First-principles data

gaseous YF3, name: yttrium trifluoride / r²SCAN-D4//ωB97X-D3(BJ) / adiabatic ionization energy: 11.91 eV
gaseous NF3, name: nitrogen trifluoride / ωB97M-V//ωB97X-D3(BJ) (remark: not checked against measurements) / adiabatic ionization energy: 12.44 eV / adiabatic electron affinity (the anion is much stretched): 1.28 eV
gaseous GaI, name: gallium monoiodide / B2GP-PLYP-D3(BJ)//ωB97X-D3(BJ) (remark: not checked against measurements; the ion may have a lower form) / adiabatic ionization energy: 9.02 eV
gaseous n-C3F7OCF=CF2, name: perfluoro(propyl vinyl ether) / r²SCAN-D4//ωB97X-D3(BJ) / adiabatic ionization energy: 9.10 eV
gaseous ClO, name: chlorine monoxide / CCSD(T)//ωB97X-D3(BJ) / adiabatic ionization energy: 10.80 eV / adiabatic electron affinity: 2.26 eV
gaseous Ru(Me-amd)2, name: bis(N,N'-dimethylacetamidinato)ruthenium / ωB97M-V//ωB97X-D3(BJ) (remark: not checked against measurements; a ground state's spin is unsure) / adiabatic ionization energy: 6.22 eV
gaseous BCl2, name: boron dichloride / r²SCAN-D4//ωB97X-D3(BJ) / adiabatic ionization energy: 7.48 eV
gaseous TiClBr2, name: dibromochlorotitanium / B2GP-PLYP-D3(BJ)//ωB97X-D3(BJ) (remark: not checked against measurements) / adiabatic ionization energy: 8.45 eV / vertical electron affinity: 1.71 eV / adiabatic electron affinity: 2.14 eV / anion vertical detachment energy: 2.57 eV
gaseous CH2Br, name: bromomethyl radical / ωB97M-V//ωB97X-D3(BJ) / adiabatic ionization energy: 8.56 eV
gaseous CuF(NH2), name: amidofluorocopper / PBE0-D3(BJ)//ωB97X-D3(BJ) (remark: not checked against measurements; a ground state's spin is unsure) / adiabatic ionization energy: 9.82 eV
gaseous SiOCl2, name: dichlorooxosilicon / r²SCAN-D4//ωB97X-D3(BJ) / adiabatic ionization energy: 10.51 eV
gaseous TiBr2, name: titanium dibromide / ωB97M-V//ωB97X-D3(BJ) (remark: not checked against measurements) / adiabatic ionization energy: 8.11 eV / vertical electron affinity: 1.45 eV
gaseous WCl5(OEt), name: pentachloro(ethoxo)tungsten / B2GP-PLYP-D3(BJ)//ωB97X-D3(BJ) (remark: not checked against measurements; the ion is at best metastable) / adiabatic ionization energy: 9.60 eV
gaseous Htfac, name: trifluoroacetylacetone (enol) / ωB97M-V//ωB97X-D3(BJ) (remark: not checked against measurements) / adiabatic ionization energy (the cation is rearranged): 9.32 eV / vertical electron affinity: 0.20 eV / anion vertical detachment energy: 1.19 eV
gaseous TaCl4(thf), name: tetrachloro(tetrahydrofuran)tantalum / ωB97M-V//ωB97X-D3(BJ) (remark: not checked against measurements) / adiabatic ionization energy: 6.58 eV
gaseous MoF4(OH), name: tetrafluoro(hydroxo)molybdenum / r²SCAN-D4//ωB97X-D3(BJ) (remark: not checked against measurements; a structure keeps a stray imaginary mode) / adiabatic ionization energy: 9.18 eV
gaseous RuMeCl, name: chloro(methyl)ruthenium / B2GP-PLYP-D3(BJ)//ωB97X-D3(BJ) (remark: not checked against measurements; a ground state's spin is unsure) / adiabatic ionization energy: 8.16 eV / vertical electron affinity: 2.05 eV / adiabatic electron affinity: 2.15 eV
gaseous TaF4(NHtBu), name: (tert-butylamido)tetrafluorotantalum / r²SCAN-D4//ωB97X-D3(BJ) (remark: not checked against measurements; the ion is at best metastable) / adiabatic ionization energy: 8.83 eV
gaseous BFI, name: fluoroiodoboron / ωB97M-V//ωB97X-D3(BJ) / adiabatic ionization energy: 7.32 eV
gaseous CoOI, name: iodooxocobalt / r²SCAN-D4//ωB97X-D3(BJ) (remark: not checked against measurements) / adiabatic ionization energy (the cation is rearranged): 9.82 eV / adiabatic electron affinity: 2.66 eV
gaseous CH2Ph, name: benzyl radical / B2GP-PLYP-D3(BJ)//ωB97X-D3(BJ) (remark: spin-contaminated) / adiabatic ionization energy: 7.00 eV / adiabatic electron affinity: 0.97 eV
gaseous CuCl, name: copper monochloride / r²SCAN-D4//ωB97X-D3(BJ) (remark: not checked against measurements) / adiabatic ionization energy: 9.83 eV / vertical electron affinity: 1.55 eV / adiabatic electron affinity: 1.56 eV / anion vertical detachment energy: 1.73 eV
gaseous BF2(OMe2), name: (dimethyl ether)difluoroboron / ωB97M-V//ωB97X-D3(BJ) (remark: not checked against measurements) / adiabatic ionization energy: 4.82 eV
gaseous BBr2(SMe2), name: dibromo(dimethyl sulfide)boron / ωB97M-V//ωB97X-D3(BJ) (remark: not checked against measurements) / adiabatic ionization energy: 5.58 eV
gaseous TiCl(OtBu), name: (tert-butoxo)chlorotitanium / ωB97M-V//ωB97X-D3(BJ) (remark: not checked against measurements) / adiabatic ionization energy: 6.93 eV
gaseous NiCl2(NCMe), name: (acetonitrile)dichloronickel / ωB97M-V//ωB97X-D3(BJ) (remark: not checked against measurements; spin-contaminated) / adiabatic ionization energy: 9.46 eV
gaseous RuF(OH), name: fluoro(hydroxo)ruthenium / PBE0-D3(BJ)//ωB97X-D3(BJ) (remark: not checked against measurements; a ground state's spin is unsure) / adiabatic ionization energy: 9.42 eV
gaseous Mn(CO)3, name: tricarbonylmanganese / PBE0-D3(BJ)//ωB97X-D3(BJ) / adiabatic ionization energy: 6.68 eV
gaseous SnCl3(NHtBu), name: (tert-butylamido)trichlorotin / PBE0-D3(BJ)//ωB97X-D3(BJ) (remark: not checked against measurements; the ion is at best metastable) / adiabatic ionization energy: 8.46 eV
gaseous PdCp(NH2), name: amido(cyclopentadienyl)palladium / B2GP-PLYP-D3(BJ)//ωB97X-D3(BJ) (remark: not checked against measurements; spin-contaminated) / adiabatic ionization energy: 7.23 eV
gaseous Cu(NMe2)2, name: bis(dimethylamido)copper / r²SCAN-D4//ωB97X-D3(BJ) (remark: not checked against measurements; the double hybrid and the other functionals disagree; a ground state's spin is unsure) / adiabatic ionization energy: 6.52 eV
gaseous Fe(CO)2, name: dicarbonyliron / PBE0-D3(BJ)//ωB97X-D3(BJ) / adiabatic ionization energy: 6.41 eV